Crystal, Case, Method, Remark, Hf 4f7/2 chemical shift referenced to the substrate's own Hf 4f7/2 line [eV], Initial-state contribution to the substrate-referenced hafnium 4f7/2 binding-energy shift [eV], Final-state contribution to the Hf 4f7/2 core-level shift relative to the substrate peak [eV]
"hydroxylated monoclinic HfO2(-111), with 2.3 terminal OH and 2.3 bridging OH per nm²", "surface Hf atom (bonded to 6 O, and to F of the adsorbate; 1.6 Å below the adsorbate-free surface's top heavy atom; one of 2 alike) beside intact adsorbed BF3, coverage 0.76 per nm²", r2SCAN ΔSCF on r2SCAN+rVV10 geometries, "its lab check passed, but had no case like this; less sure for a transition metal in a compound", 0.41, 0.23, 0.18